Simulation summary

crystal & symmetry & system & theory & remark & result \\
\hline
LiLaTe2 & P-3m1 & - & DFT-PBEsol & - & CBM effective mass 0.48 mₑ \\
In3GaP3Sb & R3m & +3% uniaxial strain along [1-100] & MGGAC & - & calculated lowest direct band-gap energy E$_{dir}$ 0.942 eV \\
ordered Mg$_{0.5}$Hg$_{0.5}$S & I-42d, No. 122 & - & PBEsol+D3(BJ) & - & heat of formation -0.9 eV atom⁻¹ \\
YCa2SbO6 & R3 & - & DFT-r2SCAN & - & atomic volume 13 Å³/atom \\
rocksalt YN & Fm-3m, No. 225 & +3% uniaxial deformation along [001] & DFT-r2SCAN & without LO-TO splitting & highest phonon wavenumber at q = 0 (without LO–TO splitting) 230 cm⁻¹ \\
manganese telluride (MnTe) & Cmc2$_{1}$, No. 36 & +1.6% uniaxial deformation along [100] & PBE0-1/3 & - & net magnetic moment μ 0.0 μB/atom \\
scandium indium telluride (Sc$_{2}$InTe) & R3m, No. 160 & - & MACE-MPA-0 (machine-learned potential) & - & K$_{0}$ 57 GPa \\
ordered Sc$_{0.5}$Al$_{0.5}$N & Pmmm, No. 47 & - & DFT-r2SCAN & - & lattice parameter a 3.006 angstrom; b-axis lattice constant 4.361 angstrom; lattice parameter c 9.068 angstrom; density 4.189 g/cm³; mean NN distance 2.094 angstrom \\
AgScSO$_{5}$ & C2/c, No. 15 & - & MACE-MPA-0 (machine-learned potential) & - & min. optical phonon freq. at Γ (imag. as negative) -55.43 cm⁻¹ \\
Bi$_{4}$Se$_{3}$O$_{4}$ & Amm2, No. 38 & - & r2SCAN+D3(BJ) & doubtful & harmonic mean of the directional hole effective masses 0.461 mₑ \\
cesium oxide (Cs$_{2}$O) & P-3m1, No. 164 & - & r2SCAN+rVV10 & - & min. optical phonon freq. at Γ (imag. as negative) 53.32 cm⁻¹; directionally averaged lattice thermal conductivity κ$_{L}$ at 300 K 1.066 W/mK; κ$_{L}$ (⊥ c, 300 K) 1.407 W/mK; κ$_{L}$,c(300 K) 0.386 W/mK; average lattice thermal conductivity of the isotopically pure crystal at 300 K 1.066 W/mK \\
VSeBr & P2$_{1}$/m, No. 11 & - & r2SCAN+D3(BJ) & - & atomic volume 23 Å³/atom \\
titanium carbide (Ti$_{2}$C) & Cmcm, No. 63 & - & DFT-r2SCAN & - & density 4.540 g/cm³; mean NN distance 2.085 angstrom; lattice parameter a 3.042 angstrom; b-axis lattice constant 11.98 angstrom; lattice parameter c 4.325 angstrom; ⟨d⟩ from the C site to its 6 NNs 2.119 angstrom \\
MgHgZnS3 & Imm2 & - & DFT-PBEsol & - & harmonic mean of the directional hole effective masses 0.382 mₑ; shear modulus (VRH average) 20.56 GPa; E$_{VRH}$ 55.77 GPa; Poisson's ratio ν$_{H}$ in the Hill approximation 0.356; speed of sound (longitudinal, polycrystalline) 4.378 km/s \\
sodium titanium chromium sulfide (Na$_{2}$TiCrS$_{4}$) & P2/m, No. 10 & - & r2SCAN+SOC & - & net magnetic moment μ 0.5 μB/atom \\
barium copper telluride (BaCu$_{2}$Te$_{2}$) & I4/mmm, No. 139 & - & r2SCANh & - & calculated lowest direct band-gap energy E$_{dir}$ 0.900 eV \\
HgMg$_{3}$TeSe$_{3}$ & R3m, No. 160 & - & DFT-PBEsol & doubtful & relative permittivity ε$_{r}$ (electronic contribution, averaged over directions) 6.534; zero-frequency electronic refractive index (directional average) 2.556 \\
Sr$_{4}$SiGeO$_{8}$ & F222, No. 22 & under +2.25% shear between [100] and [001] & rigid-ion Morse (force field) & - & min. optical phonon freq. at Γ (imag. as negative) 50.66 cm⁻¹ \\
IrPt2Pd & P4/mmm & - & DFT (LDA) & - & atomic volume 14 Å³/atom \\
Ni4TeS3 & Pm & - & r2SCAN+rVV10 & - & density 5.579 g/cm³; mean NN distance 2.200 angstrom; lattice parameter a 6.260 angstrom; b-axis lattice constant 3.628 angstrom; lattice parameter c 6.381 angstrom; interaxial angle β in the conventional cell 109.6 degrees \\
Zn$_{2}$Ge$_{2}$P$_{2}$SbAs & P1, No. 1 & - & DFT-HSE06 & - & calculated bandgap 1.2 eV \\
La-Pd-Zn compound LaPd$_{4}$Zn & Cmmm, No. 65 & (100) biaxial strain, ε = -4.5% & HISS & - & electronic density of states near the Fermi level (within about 0.2 eV) 0.232 states/eV per atom; strain energy E$_{s}$ 50.09 meV/atom; mean in-plane stress σ$_{∥}$ (positive = tensile) -9.981 GPa \\
AlIn$_{3}$Ge$_{2}$S$_{2}$ & C2, No. 5 & fixed AlIn$_{3}$Si$_{2}$S$_{2}$ cell & evGW@r2SCAN & - & calculated bandgap 1.3 eV \\
WPt5 & P-62m & at 1.5 GPa & HSE12s & - & atomic volume 15 Å³/atom \\